DFT results

Q: What does hybrid DFT (HSE06) give for BTaW [No. 127]?
A: The elastic tensor component C33 is 524.6 GPa, the elastic tensor component C44 is 190.8 GPa, the polycrystalline Poisson's ratio ν (Hill average) is 0.233, the vL (polycrystal) is 5.920 km s⁻¹, the vt (polycrystal) is 3.495 km s⁻¹ and the Debye temperature (elastic) is 492.0 K.

Q: What does DFT-PBEsol give for AlC2Nb2Ti [No. 194]?
A: The elastic tensor component C33 is 339.2 GPa, the elastic tensor component C44 is 156.2 GPa, the polycrystalline Poisson's ratio ν (Hill average) is 0.228, the vL (polycrystal) is 7.879 km s⁻¹, the vt (polycrystal) is 4.677 km s⁻¹ and the Debye temperature (elastic) is 658.8 K.

Task: estimate the DFT-PBEsol result for Ca2Cu3Ga [No. 166].
Answer: elastic tensor component C33 121.0 GPa, elastic tensor component C44 27.05 GPa, polycrystalline Poisson's ratio ν (Hill average) 0.297, vL (polycrystal) 4.613 km s⁻¹, vt (polycrystal) 2.478 km s⁻¹ and Debye temperature (elastic) 318.6 K

Task: estimate the DFT (r2SCAN) result for YRu2Cu3 [P6/mmm].
Answer: elastic tensor component C33 299.1 GPa, elastic tensor component C44 65.22 GPa, polycrystalline Poisson's ratio ν (Hill average) 0.332, vL (polycrystal) 5.218 km s⁻¹, vt (polycrystal) 2.614 km s⁻¹ and Debye temperature (elastic) 352.3 K

Q: What does DFT-PBEsol give for Mg4LaAl3 [P4/mmm]?
A: The elastic tensor component C33 is 83.80 GPa, the elastic tensor component C44 is 34.18 GPa, the polycrystalline Poisson's ratio ν (Hill average) is 0.259, the vL (polycrystal) is 5.600 km s⁻¹, the vt (polycrystal) is 3.195 km s⁻¹ and the Debye temperature (elastic) is 368.4 K.

Task: estimate the DFT-PBEsol result for As2BGa [No. 115].
Answer: elastic tensor component C33 181.4 GPa, elastic tensor component C44 80.04 GPa, polycrystalline Poisson's ratio ν (Hill average) 0.219, calculated Vickers hardness (empirical relation) 10.13 GPa, vL (polycrystal) 5.897 km s⁻¹ and vt (polycrystal) 3.536 km s⁻¹

Task: estimate the DFT (LDA) result for BrRhSe [No. 156] (fixed RhTeBr cell).
Answer: elastic tensor component C33 0.49 GPa, elastic tensor component C44 5.32 GPa and polycrystalline Poisson's ratio ν (Hill average) 0.163

Task: estimate the DFT (r2SCAN) result for GaGeRh2Y [No. 129].
Answer: elastic tensor component C33 190.3 GPa, elastic tensor component C44 42.66 GPa, polycrystalline Poisson's ratio ν (Hill average) 0.379, vL (polycrystal) 4.916 km s⁻¹, vt (polycrystal) 2.171 km s⁻¹ and Debye temperature (elastic) 280.9 K